Task: estimate the r²SCAN with semicore states result for an O atom (bonded to 3 In and 1 Ga at 1.85 to 2.36 Å) (the higher in coupling of 2 such) in amorphous In-Ga oxide (In:Ga = 2:1) (defect-free, quenched sample 3) (remark: such values missed their lab check; a learned potential made the glass; the sign means little, as η is near 1).
Answer: ¹⁷O C_Q 1.66 MHz

Task: estimate the HSE06 on r²SCAN geometries result for an O atom (bonded to 2 Ga and 1 Zn; 2.45 Å from the defect) at interstitial H (charge -1; as H on metal; nearest metals Zn at 1.6 Å, Ga at 1.9 Å, Ga at 2.9 Å, Ga at 2.9 Å and Ga at 3.0 Å) in amorphous Ga-Zn oxide (Ga:Zn = 2:1) (remark: such values missed their lab check; a learned potential made the glass; usually not the lowest form at this charge; the sign means little, as η is near 1).
Answer: ¹⁷O C_Q -4.49 MHz

Task: estimate the HSE06 on r²SCAN geometries result for an O atom (bonded to 3 In; 2.21 Å from the defect) at an O vacancy holding two H (charge +2; as one H on metal and a hydroxyl; the missing O was bonded to 3 In; nearest metals In at 2.2 Å, In at 2.3 Å, In at 2.4 Å, In at 3.2 Å and In at 3.2 Å) in In2O3 (amorphous) (remark: such values missed their lab check; a learned potential made the glass).
Answer: ¹⁷O C_Q 5.44 MHz

Q: What does r²SCAN give for an O atom (bonded to 3 Ga; 3.70 Å from the defect) at an O vacancy (charge 0; the missing O was bonded to 3 Ga; nearest metals Ga at 1.4 Å, Ga at 1.8 Å, Ga at 2.2 Å, Ga at 2.8 Å and Ga at 3.0 Å) in Ga2O3 (amorphous) (remark: such values missed their lab check; a learned potential made the glass; the sign means little, as η is near 1)?
A: The ¹⁷O C_Q is -4.47 MHz and the EFG asymmetry parameter η is 0.93.

Task: estimate the HSE06 on r²SCAN geometries result for an O atom (bonded to 3 In and 1 Zn; 2.98 Å from the defect) at an O vacancy holding two H (charge 0; as two H on metals; the missing O was bonded to 3 In; nearest metals In at 1.9 Å, In at 2.3 Å, In at 2.4 Å, Zn at 3.2 Å and Zn at 3.3 Å) in amorphous In-Zn oxide (In:Zn = 1:1) (remark: such values missed their lab check; a learned potential made the glass; includes a lasting rearrangement of the glass).
Answer: ¹⁷O C_Q -2.60 MHz

Q: What does LAK on r²SCAN geometries give for an O atom (bonded to 3 Ga; 2.80 Å from the defect) at an O vacancy (charge 0; the missing O was bonded to 1 In and 2 Ga; nearest metals Ga at 1.4 Å, In at 2.0 Å, Ga at 2.7 Å, Ga at 2.9 Å and Ga at 3.3 Å) in amorphous In-Ga oxide (In:Ga = 1:5) (remark: such values missed their lab check; a learned potential made the glass)?
A: The ¹⁷O C_Q is 3.85 MHz.

Task: estimate the LAK on r²SCAN geometries result for an O atom (bonded to 3 In and 1 Zn at 1.88 to 2.24 Å) in a-InZnO (In:Zn = 2:1) (defect-free, quenched sample 8) (remark: such values missed their lab check; a learned potential made the glass).
Answer: ¹⁷O C_Q -1.95 MHz

Q: What does LAK on r²SCAN geometries give for an O atom (bonded to 2 Ga and 1 Zn; 3.20 Å from the defect) at an O vacancy with one H 2.8 Å away (charge -1; as H on metal; the missing O was bonded to 3 Ga; the metals nearest to the vacant site are Ga at 1.5 Å, Ga at 1.6 Å, Ga at 2.5 Å, Zn at 3.3 Å and Zn at 3.7 Å) in amorphous Ga-Zn oxide (Ga:Zn = 1:2) (remark: such values missed their lab check; a learned potential made the glass; metals trap two of the electrons, and in HSE06 such forms are almost never as stable as charge +1)?
A: The ¹⁷O C_Q is 5.40 MHz.

Task: estimate the HSE06 on r²SCAN geometries result for an O atom (bonded to 3 Ga; 3.30 Å from the defect) at an O vacancy (charge +2; the missing O was bonded to 3 Ga; nearest metals Ga at 2.2 Å, Ga at 2.4 Å, Ga at 2.5 Å, Ga at 2.5 Å and Ga at 2.8 Å) in a-GaZnO (Ga:Zn = 5:1) (remark: such values missed their lab check; a learned potential made the glass; includes a lasting rearrangement of the glass).
Answer: ¹⁷O C_Q 6.73 MHz

Task: estimate the LAK on r²SCAN geometries result for an O atom (bonded to 4 Zn at 1.93 to 2.03 Å) in a-InZnO (In:Zn = 1:3) (defect-free, quenched sample 7) (remark: such values missed their lab check; a learned potential made the glass).
Answer: ¹⁷O C_Q -2.02 MHz

Q: What does HSE06 on r²SCAN geometries give for an O atom (bonded to 1 In and 2 Ga; 2.72 Å from the defect) at an O vacancy holding one H (charge -1; as H on metal; the missing O was bonded to 1 In and 2 Ga; nearest metals Ga at 1.8 Å, Ga at 2.0 Å, In at 2.5 Å, Zn at 3.3 Å and Ga at 3.4 Å) in amorphous In-Ga-Zn oxide (In:Ga:Zn = 1:4:1) (remark: such values missed their lab check; a learned potential made the glass; it may ionize in a larger cell; metals trap two of the electrons, and in HSE06 such forms are almost never as stable as charge +1)?
A: The ¹⁷O C_Q is 5.37 MHz.

Task: estimate the HSE06 on r²SCAN geometries result for an O atom (bonded to 1 In, 1 Ga and 2 Zn; 3.47 Å from the defect) (the lower in coupling of 2 such) at an O vacancy with one H 3.6 Å away (charge -1; as H on metal; the missing O was bonded to 4 Zn; the metals nearest to the vacant site are Zn at 1.6 Å, In at 1.6 Å, Zn at 1.9 Å, Zn at 3.3 Å and Zn at 3.5 Å) in non-crystalline In–Ga–Zn oxide with [In]:[Ga]:[Zn] = 1:3:6 (remark: such values missed their lab check; a learned potential made the glass; metals trap two of the electrons, and in HSE06 such forms are almost never as stable as charge +1; the sign means little, as η is near 1).
Answer: ¹⁷O C_Q -3.07 MHz

Q: What does LAK on r²SCAN geometries give for an O atom (neighbours Zn at 2.01 Å (which has 4 O), In at 2.09 Å (5 O), In at 2.14 Å (6 O), Zn at 2.16 Å (3 O); 2.92 Å from the defect) at an O vacancy with one H 2.8 Å away (charge -1; as H on metal; the missing O was bonded to 2 Ga and 2 Zn; the metals nearest to the vacant site are Ga at 1.5 Å, Ga at 1.6 Å, Zn at 2.5 Å, Zn at 2.8 Å and Ga at 3.6 Å) in low-density a-InGaZnO4 (ρ = 5.24 g/cm³) (remark: such values missed their lab check; a learned potential made the glass; metals trap two of the electrons, and in HSE06 such forms are almost never as stable as charge +1)?
A: The ¹⁷O C_Q is 2.20 MHz and the EFG asymmetry parameter η is 0.89.

Q: What does LAK on r²SCAN geometries give for an O atom (bonded to 1 In, 1 Ga and 2 Zn; to 1 In, 1 Ga and 1 Zn without the defect; 2.94 Å from the defect) at an O vacancy with one H 2.2 Å away (charge -1; as H on metal; the missing O was bonded to 2 In and 2 Ga; the metals nearest to the vacant site are In at 1.5 Å, Zn at 1.7 Å, In at 2.3 Å, Ga at 2.8 Å and Ga at 3.7 Å) in non-crystalline In–Ga–Zn oxide with [In]:[Ga]:[Zn] = 4:2:3 (remark: such values missed their lab check; a learned potential made the glass; metals trap two of the electrons, and in HSE06 such forms are almost never as stable as charge +1)?
A: The ¹⁷O C_Q is 3.10 MHz.

Q: What does HSE06 on r²SCAN geometries give for an O atom (bonded to 2 In and 1 Ga; 3.83 Å from the defect) at an O vacancy (charge +2; the missing O was bonded to 1 In and 2 Ga; nearest metals Ga at 2.0 Å, Ga at 2.3 Å, In at 2.5 Å, Ga at 2.9 Å and Ga at 3.1 Å) in a-InGaO (In:Ga = 1:2) (remark: such values missed their lab check; a learned potential made the glass)?
A: The ¹⁷O C_Q is 4.76 MHz.

Q: What does LAK on r²SCAN geometries give for an O atom (bonded to 1 In, 1 Ga and 2 Zn; 2.93 Å from the defect) at interstitial H (charge +1; as a hydroxyl; nearest metals Zn at 2.4 Å, In at 2.6 Å, In at 2.7 Å, Zn at 2.9 Å and Zn at 3.0 Å) in non-crystalline In–Ga–Zn oxide with [In]:[Ga]:[Zn] = 1:1:2 (remark: such values missed their lab check; a learned potential made the glass)?
A: The ¹⁷O C_Q is 4.36 MHz.